Crystal	Symmetry	Case	Method	Remark	Result
Y-doped polar orthorhombic (Pca2_1) HfO2 with Y on 6.25% of cation sites, compensating vacancies on 1.56% and uncompensated vacancies on 1.56% of the O sites	-	σ = 0, single SQS configuration, Hf30Y2O62	r²SCAN	not checked against measurements	a 5.256 Å; b-axis lattice parameter 5.042 Å; unit-cell edge c 5.081 Å
[Ba(C2H4O7P2)(H2O)6]2- (solvent: water)	-	distorted capped square antiprismatic, singlet, ligand bound by 3 phosphoryl O, protonated at alcohol O; ligand, in any protonation state: 1-hydroxyethane-1,1-diphosphonate	B3LYP-D4/C-PCM with no outer waters	-	O–H bond length for the most positively charged H 0.970 Å; ZPE 590.7 kJ mol⁻¹; number of atoms coordinated to Ba 9
gas-phase reaction GeCl4(NH3) → GeCl4 + NH3	-	-	PBE0-D3(BJ)	not checked against measurements	bond dissociation enthalpy at 298 K 18.0 kJ mol⁻¹; reaction entropy at a temperature of 298 K and a pressure of 1 bar 137 J/(mol K)
sinoite (disilicon dinitride oxide)	-	substitutional boron impurity at the silicon site complexed with an oxygen-on-nitrogen antisite defect, charge state 0	r²SCAN	such values missed their lab check	O 1s binding energy shift relative to defect-free bulk in the initial-state approximation (single atom 1.2 Å from the defect centre) 0.36 eV; O 1s binding energy shift relative to defect-free bulk in the initial-state approximation (single atom 1.9 Å from the defect centre) 0.12 eV; initial-state ΔEB(N 1s), defective minus perfect crystal, for a single atom 2.0 Å from the defect centre (lower signed value of 2 site types there) -0.09 eV; N 1s BE(defective) − BE(pristine), initial state only, single atom, higher-valued of 2 kinds of site at 2.0 Å from the defect centre 0.16 eV; initial-state ΔEB(N 1s), defective minus perfect crystal, for a single atom 2.9 Å from the defect centre (lower signed value of 2 site types there) 0.03 eV; N 1s BE(defective) − BE(pristine), initial state only, single atom, higher-valued of 2 kinds of site at 2.9 Å from the defect centre 0.10 eV
V_O in amorphous In-Ga-Zn-O (In:Ga:Zn = 2:1:1 at. ratio)	-	Δμ = 0 relative to ½O2, EF = CBM, sample 5 with 171 atoms	HISS	a learned potential made the glass; not checked against measurements; corrected for the glass's own relaxation	E_f at the most stable site (q = +2) 3.28 eV
tantalum nitride (TaN)	P-6m2	He(i) migration, along the slowest direction, in the (001) plane	r²SCAN+rVV10 + harmonic transition-state theory on rescaled r²SCAN geometries and vibrations	not checked against measurements; most of the impurity would be trapped at vacancies, so a measured diffusivity would be lower	common logarithm of the diffusion constant in m² s⁻¹ at 100 °C -40.7; common logarithm of the diffusion constant in m² s⁻¹ at 400 °C -24.9; common logarithm of the diffusion constant in m² s⁻¹ at 800 °C -17.6; Arrhenius activation energy Ea of diffusion at 400 °C 2.62 eV; log₁₀[D₀/(m² s⁻¹)] at 400 °C -5.3
magnesium oxide (MgO)	-	substitutional gold impurity at the magnesium site, ground-state configuration in each charge state	HSE06	the spin is unsure; not checked against measurements	defect relaxation volume in charge state +1 at EF = E_VBM 7.4 Å^3; relaxation volume ΔV_rel of the +1 charge state, Fermi energy at the conduction band edge 17.8 Å^3
AlH2(CH2CHCH2)* → AlH2* + CH2CHCH2* on Al/Rh-terminated RhAl(110)	-	-	r²SCAN+rVV10//rev-vdW-DF2	the same calculation in rev-vdW-DF2 missed its lab check	transition-state energy relative to the adsorbed reactant 0.35 eV; Ea,app (from the gas-phase reactant) -3.30 eV
gaseous NiCp	-	name: (cyclopentadienyl)nickel	CCSD(T)//ωB97X-D3(BJ)	not checked against measurements; a ground state's spin is unsure	adiabatic electron affinity 0.73 eV; anion vertical detachment energy 0.91 eV
silicon (Si)	-	indium substitutional complexed with iron in an interstitial position, charge 0, spin 3/2, about C2v symmetry, nucleus: Si with 4 Si at 2.35 to 2.39 Å and 1 Fe at 2.81 Å, 2.81 Å from the atom with the most spin	HSE06	the isotropic part lacks core polarization	²⁹Si Fermi contact term -4.17 MHz; b(²⁹Si) (A∥ = a + 2b) 0.81 MHz
gas-phase reaction BH2I → BI + H2	-	-	PBE0-D3(BJ)	-	TS imaginary mode frequency (absolute value) 827 cm^-1; shortest B-H distance in the transition state (breaking bond) 1.305 Å; longest B-H distance in the transition state (breaking bond) 1.525 Å; H–H separation in the transition state for the incipient bond 0.944 Å
wurtzite ZnO	P63mc	In on Zn's site next to a vacancy of Zn, charge 0, spin 1/2, about C1 symmetry, nucleus: O with 4 Zn at 1.96 to 1.98 Å, 3.0 Å from the atom with the most spin	r²SCAN on HSE06 geometries	-	¹⁷O NQCC -0.61 MHz; net spin within the atom's Voronoi cell 0.042 electrons
Mo(110) (clean surface)	-	C atom (in C4H9S; bonded to 2 H and 2 C; the higher in binding energy of 2 such) of reacted BuSH (split into C4H9S (on Mo) and H (on Mo)), θ = 0.89 nm⁻²	RPBE ΔSCF on r²SCAN+rVV10 geometries	not checked against measurements; other products may be lower	core-level C 1s binding-energy shift (relative to C bonded to 2 H and 2 C in gaseous BuSH, 1.52 and 1.53 Å from its heavy neighbours, after adding the adsorbate-free surface's work function) -1.09 eV
silicon carbide (SiC)	F-43m	C primary knock-on atom (PKA), primary knock-on atom with 4 bonds to Si, initial kinetic energy 22.6 eV, directed along [1 0.08 0.09], 55° from head-on with a bonded neighbor, aimed 0.5 Å wide of the C atom 4.3 Å ahead, one 184-atom simulation at 0 K	r²SCAN molecular dynamics	-	ΔE_pot at 270.63 fs (relative to the pristine crystal) 15.42 eV
reaction RuO(dmbd)* → RuO* + dmbd* on Ru(0001)	-	dmbd: 2,3-dimethylbutadiene	harmonic transition-state theory on RPBE//rev-vdW-DF2	the barrier may be too low, as DFT didn't follow the whole path; DFT didn't follow the whole path; an earlier saddle may be higher	log10 of the forward rate constant in s⁻¹ at 200 °C -2.8; log10 of the forward rate constant in s⁻¹ at 300 °C -0.3; log10 of the forward rate constant in s⁻¹ at 400 °C 1.4; common logarithm of the rate constant of the back reaction in s⁻¹ per site, at 300 °C and unit coverages 0.0
the reaction Mo(NH3)F5* → Mo(NH2)F5* + H* on Mo/N-terminated β-Mo2N(001)	-	-	RPBE//rev-vdW-DF2	this method puts whole depositions too far uphill	reaction energy with each species adsorbed separately -0.16 eV
gas-phase protolysis IrCp(CO)2 + N2H4 → Ir(NH2NH)(CO)2 + CpH	-	-	ωB97X-D3(BJ)	-	entropy of activation at 298 K with respect to the free reactants (singlet channel, 1 bar standard state) -163.8 J/(mol K); ZPE correction to the singlet barrier height measured from the isolated reactants -5.9 kJ mol⁻¹
fluorosilicate glass (SiOF) with 7% F (modelled as Si36F8O68)	-	reaction Si-O + H2 → Si-H + H-O of one molecule with one Si-O bond, at one 1.62 Å bond picked as typical, with the attacked Si bonded to 4 O, and the leaving O to 2 Si at an angle of 150° to the bond, in the product	r²SCAN+rVV10	the glass is a bond-switching model	Bader charge on Si at the site of attack 3.14 e; atoms-in-molecules (AIM) net charge of the leaving oxygen -1.46 e; net Bader charge on the reacting molecule's attacking H -0.66 e; partial charge (Bader) on the transferred H 0.66 e
Al at the coincidence interface of Rh(111) with β-Si3N4(0001)	-	one solute atom per 1.56 nm², matched at 25:3 surface cells, rotated by 30°, Si3N4 strained by 2% and 2%	PBEsol	the same calculation in r2SCAN missed its lab check; an idealized interface, with no sites tried inside the Si3N4; includes a transfer of charge that parted faces wouldn't have	free-surface minus interface segregation energy per solute atom (Rice-Wang, negative = embrittling), with the solute on the Si3N4 fracture surface 2.14 eV
Ti–In pair (neutral atoms, isolated)	-	state: lowest found, energy reference: free atoms	scalar-relativistic MP2	not checked against measurements	two-body interaction energy at 0.3 Å separation 7171.0 eV; two-body interaction energy at 0.35 Å separation 4827.8 eV; two-body interaction energy at 0.4 Å separation 3381.8 eV; two-body interaction energy at 0.45 Å separation 2445.8 eV; two-body interaction energy at 0.5 Å separation 1820.1 eV; two-body interaction energy at 0.6 Å separation 1028.3 eV
Na–Cs pair (neutral atoms, isolated)	-	state: lowest found, energy reference: free atoms	scalar-relativistic PBE0	not checked against measurements	two-body interaction energy at 1.2 Å separation 52.87 eV; two-body interaction energy at 1.3 Å separation 38.31 eV; two-body interaction energy at 1.4 Å separation 28.04 eV; two-body interaction energy at 1.5 Å separation 20.54 eV; two-body interaction energy at 1.6 Å separation 15.02 eV; two-body interaction energy at 1.8 Å separation 8.001 eV
cubic strontium titanate	Pm-3m	substitutional aluminum impurity at the strontium site, best-case growth conditions for incorporation, μ_Al = -1.8 eV and μ_Sr = -2.83 eV with the elemental standard states as zero	r²SCAN with HSE06 band edges + a hydrogenic model with r²SCAN's band mass	not checked against measurements	formation energy in the 0 charge state with the Fermi level at the valence band maximum 2.11 eV
amorphous Ga-Zn oxide (Ga:Zn = 1:1)	-	Zn atom (neighbours O at 1.93, 1.97, 1.97 and 2.18 Å; nearest metal Ga at 2.92 Å; 3.25 Å from the defect) at an O vacancy (charge +1; the missing O was bonded to 2 Ga and 1 Zn; nearest metals Zn at 1.9 Å, Ga at 2.1 Å, Ga at 2.3 Å, Ga at 3.2 Å and Zn at 3.2 Å)	HSE06 on r²SCAN geometries	a learned potential made the glass; it may ionize in a larger cell; this form is never the stable one in HSE06	l = 0 component of the spin population in the atom's PAW augmentation sphere 0.008 electrons; np↑ − np↓ within the atomic PAW sphere 0.005 electrons; d-orbital spin population in the atom's PAW sphere 0.003 electrons
the gas-phase ion-pair formation e⁻ + RhCp(chd) → Rh(chd)⁺ + Cp⁻ + e⁻	-	chd: 1,3-cyclohexadiene	r²SCAN-D4//ωB97X-D3(BJ)	not checked against measurements	0 K thermochemical threshold energy 8.56 eV